Task: estimate the vdW-DF-cx result for Cd4 Hg1 S1 Se1 Te3 (Cm).
Answer: enthalpy of mixing ΔH_mix from the Cm end members Cd5SSeTe3 and Hg5SSeTe3 -11.11 meV atom⁻¹